Simulation summary

compound  case  functional  remark  result
a-In–Ga–Zn–O with cation ratio In:Ga:Zn = 5:1:6  O atom (bonded to 2 In and 2 Zn at 1.95 to 2.24 Å), defect-free, quenched sample 3  HSE06 on r2SCAN geometries  such values missed their lab check; a learned potential made the glass  quadrupole coupling C_Q of ¹⁷O -1.13 MHz
a-In–Ga–Zn–O with cation ratio In:Ga:Zn = 5:1:3  O atom (bonded to 1 In, 1 Ga and 1 Zn at 1.85 to 2.10 Å), defect-free, quenched sample 4  HSE06 on r2SCAN geometries  such values missed their lab check; a learned potential made the glass  quadrupole coupling C_Q of ¹⁷O 4.83 MHz
amorphous In-Ga-Zn oxide (In:Ga:Zn = 2:2:1)  O atom (bonded to 1 In and 2 Ga at 1.81 to 2.23 Å), defect-free, quenched sample 8  r²SCAN  such values missed their lab check; a learned potential made the glass  quadrupole coupling C_Q of ¹⁷O -4.96 MHz; field-gradient asymmetry η 0.86
amorphous InGaZnO4 (cooled at 270 K/ps)  O atom (bonded to 3 Ga; 3.39 Å from the defect) at interstitial H (charge -1; as H on metal; nearest metals Zn at 1.7 Å, In at 1.9 Å, Ga at 2.9 Å, In at 3.1 Å and Ga at 3.5 Å)  r²SCAN  such values missed their lab check; a learned potential made the glass; usually not the lowest form at this charge; includes a lasting rearrangement of the glass  quadrupole coupling C_Q of ¹⁷O 5.45 MHz; field-gradient asymmetry η 0.53
a-InZnO (In:Zn = 1:5)  O atom (bonded to 1 In and 4 Zn; 2.71 Å from the defect) at an O vacancy holding two H (charge 0; as two H on metals; the missing O was bonded to 3 In; nearest metals In at 2.0 Å, In at 2.3 Å, In at 2.8 Å, Zn at 3.5 Å and Zn at 3.6 Å)  HSE06 on r2SCAN geometries  such values missed their lab check; a learned potential made the glass  quadrupole coupling C_Q of ¹⁷O 1.67 MHz
a-In–Ga–Zn–O with cation ratio In:Ga:Zn = 2:1:1  O atom (bonded to 1 In, 1 Ga and 2 Zn; 3.46 Å from the defect) at interstitial H (charge +1; as a hydroxyl; nearest metals Zn at 2.5 Å, Ga at 2.5 Å, In at 2.6 Å, Ga at 2.7 Å and In at 2.8 Å)  HSE06 on r2SCAN geometries  such values missed their lab check; a learned potential made the glass  quadrupole coupling C_Q of ¹⁷O 3.21 MHz
a-InGaO (In:Ga = 1:2)  O atom (bonded to 1 In and 2 Ga; 3.10 Å from the defect) at interstitial H (charge +1; as a hydroxyl; nearest metals Ga at 2.4 Å, In at 2.5 Å, Ga at 2.6 Å, In at 2.7 Å and Ga at 2.8 Å)  HSE06 on r2SCAN geometries  such values missed their lab check; a learned potential made the glass  quadrupole coupling C_Q of ¹⁷O 5.47 MHz
a-In–Ga–Zn–O with cation ratio In:Ga:Zn = 1:3:6  O atom (neighbours Zn at 1.88 Å (which has 4 O), Zn at 1.97 Å (5 O), Zn at 2.01 Å (4 O), Ga at 2.15 Å (5 O); 3.74 Å from the defect) at interstitial H (charge -1; as H on metal; nearest metals Zn at 1.6 Å, Zn at 1.7 Å, Zn at 2.7 Å, Zn at 3.0 Å and Zn at 3.0 Å)  HSE06 on r2SCAN geometries  such values missed their lab check; a learned potential made the glass; usually not the lowest form at this charge  quadrupole coupling C_Q of ¹⁷O 2.80 MHz; field-gradient asymmetry η 0.76
a-InGaO (In:Ga = 1:5)  O atom (bonded to 1 In and 3 Ga; 2.81 Å from the defect) at an O vacancy (charge 0; the missing O was bonded to 3 Ga; nearest metals Ga at 1.5 Å, Ga at 1.6 Å, Ga at 2.3 Å, In at 3.1 Å and Ga at 3.4 Å)  HSE06 on r2SCAN geometries  such values missed their lab check; a learned potential made the glass  quadrupole coupling C_Q of ¹⁷O -0.84 MHz
a-In–Ga–Zn–O with cation ratio In:Ga:Zn = 2:1:2  O atom (bonded to 2 In and 1 Ga at 1.90 to 2.11 Å), defect-free, quenched sample 2  r2SCAN with semicore states  such values missed their lab check; a learned potential made the glass  quadrupole coupling C_Q of ¹⁷O 5.13 MHz
amorphous In-Ga-Zn oxide (In:Ga:Zn = 3:1:2)  O atom (bonded to 3 In and 1 Zn; 2.57 Å from the defect) at interstitial H (charge +1; as a hydroxyl; nearest metals In at 2.6 Å, In at 2.6 Å, In at 2.7 Å, Ga at 2.8 Å and Ga at 2.9 Å)  LAK on r2SCAN geometries  such values missed their lab check; a learned potential made the glass; the sign means little, as η is near 1  quadrupole coupling C_Q of ¹⁷O -2.55 MHz
a-In–Ga–Zn–O with cation ratio In:Ga:Zn = 4:2:3  O atom (bonded to 1 In, 1 Ga and 2 Zn; 2.59 Å from the defect) at interstitial H (charge -1; as H on metal; nearest metals Zn at 1.7 Å, In at 2.0 Å, Ga at 2.5 Å, Zn at 3.0 Å and In at 3.1 Å)  HSE06 on r2SCAN geometries  such values missed their lab check; a learned potential made the glass; usually not the lowest form at this charge; includes a lasting rearrangement of the glass  quadrupole coupling C_Q of ¹⁷O -1.85 MHz
amorphous In-Ga-Zn oxide (In:Ga:Zn = 10:1:1)  O atom (bonded to 2 In, 1 Ga and 1 Zn; 3.53 Å from the defect) at interstitial H (charge +1; as a hydroxyl; nearest metals Ga at 2.4 Å, In at 2.6 Å, In at 2.9 Å, In at 3.1 Å and In at 3.3 Å)  LAK on r2SCAN geometries  such values missed their lab check; a learned potential made the glass; includes a lasting rearrangement of the glass  quadrupole coupling C_Q of ¹⁷O 2.39 MHz
amorphous In-Ga-Zn oxide (In:Ga:Zn = 1:4:1)  O atom (bonded to 3 Ga at 1.86 to 1.99 Å), defect-free, quenched sample 1  LAK on r2SCAN geometries  such values missed their lab check; a learned potential made the glass  quadrupole coupling C_Q of ¹⁷O 5.90 MHz
amorphous In-Ga-Zn oxide (In:Ga:Zn = 1:2:1)  O atom (bonded to 1 In, 1 Ga and 1 Zn at 1.81 to 2.25 Å), defect-free, quenched sample 3  HSE06 on r2SCAN geometries  such values missed their lab check; a learned potential made the glass; the sign means little, as η is near 1  quadrupole coupling C_Q of ¹⁷O -4.41 MHz
a-In–Ga–Zn–O with cation ratio In:Ga:Zn = 1:1:2  O atom (bonded to 2 In, 1 Ga and 1 Zn; to 2 In and 1 Ga without the defect; 3.34 Å from the defect) at an O vacancy (charge 0; the missing O was bonded to 3 In and 1 Zn; nearest metals In at 1.8 Å, Zn at 1.8 Å, In at 2.2 Å, In at 2.9 Å and Zn at 3.7 Å)  HSE06 on r2SCAN geometries  such values missed their lab check; a learned potential made the glass  quadrupole coupling C_Q of ¹⁷O 4.27 MHz
a-In–Ga–Zn–O with cation ratio In:Ga:Zn = 1:1:4  O atom (bonded to 4 Zn; 2.82 Å from the defect) at an O vacancy (charge 0; the missing O was bonded to 1 In, 1 Ga and 2 Zn; nearest metals Ga at 1.6 Å, Zn at 1.7 Å, In at 2.4 Å, Zn at 2.6 Å and Zn at 3.3 Å)  HSE06 on r2SCAN geometries  such values missed their lab check; a learned potential made the glass  quadrupole coupling C_Q of ¹⁷O -2.76 MHz
amorphous In2O3  O atom (bonded to 3 In; 3.91 Å from the defect) at interstitial H (charge -1; as a hydroxyl; nearest metals In at 2.6 Å, In at 2.6 Å, In at 2.8 Å, In at 2.9 Å and In at 3.0 Å)  r²SCAN  such values missed their lab check; a learned potential made the glass; it may ionize in a larger cell; metals trap two of the electrons, and in HSE06 such forms are almost never as stable as charge +1; includes a lasting rearrangement of the glass  quadrupole coupling C_Q of ¹⁷O 4.95 MHz; field-gradient asymmetry η 0.65
a-InZnO (In:Zn = 1:1)  O atom (bonded to 3 In and 1 Zn at 2.11 to 2.30 Å), defect-free, quenched sample 2  r2SCAN with semicore states  such values missed their lab check; a learned potential made the glass  quadrupole coupling C_Q of ¹⁷O 2.62 MHz
a-GaZnO (Ga:Zn = 1:1)  O atom (bonded to 2 Ga and 2 Zn; 3.01 Å from the defect) at an O vacancy holding one H (charge +1; as H on metal; the missing O was bonded to 2 Ga and 2 Zn; nearest metals Zn at 1.8 Å, Zn at 2.0 Å, Ga at 2.5 Å, Zn at 3.0 Å and Ga at 3.0 Å)  HSE06 on r2SCAN geometries  such values missed their lab check; a learned potential made the glass  quadrupole coupling C_Q of ¹⁷O 2.93 MHz
a-InGaO (In:Ga = 1:1)  O atom (bonded to 3 In and 1 Ga; 2.95 Å from the defect) at interstitial H (charge -1; as H on metal; nearest metals Ga at 1.6 Å, Ga at 2.5 Å, Ga at 2.5 Å, In at 2.9 Å and Ga at 3.2 Å)  r²SCAN  such values missed their lab check; a learned potential made the glass; usually not the lowest form at this charge  quadrupole coupling C_Q of ¹⁷O -1.57 MHz; field-gradient asymmetry η 0.50
a-In–Ga–Zn–O with cation ratio In:Ga:Zn = 4:1:1  O atom (bonded to 2 In and 1 Ga; 2.54 Å from the defect) at interstitial H (charge -1; as a hydroxyl; nearest metals Ga at 2.5 Å, In at 2.6 Å, In at 2.7 Å, Ga at 2.8 Å and In at 3.1 Å)  LAK on r2SCAN geometries  such values missed their lab check; a learned potential made the glass; metals trap two of the electrons, and in HSE06 such forms are almost never as stable as charge +1; includes a lasting rearrangement of the glass  quadrupole coupling C_Q of ¹⁷O 5.04 MHz
am-Ga$_{2}$O$_{3}$  O atom (bonded to 3 Ga; 3.96 Å from the defect) at interstitial H (charge +1; as a hydroxyl; nearest metals Ga at 2.4 Å, Ga at 2.5 Å, Ga at 3.0 Å, Ga at 3.3 Å and Ga at 3.4 Å)  r²SCAN  such values missed their lab check; a learned potential made the glass  quadrupole coupling C_Q of ¹⁷O 5.51 MHz; field-gradient asymmetry η 0.53
a-In–Ga–Zn–O with cation ratio In:Ga:Zn = 1:3:2  O atom (bonded to 1 Ga and 2 Zn at 1.80 to 2.00 Å), defect-free, quenched sample 4  r2SCAN with semicore states  such values missed their lab check; a learned potential made the glass  quadrupole coupling C_Q of ¹⁷O 5.23 MHz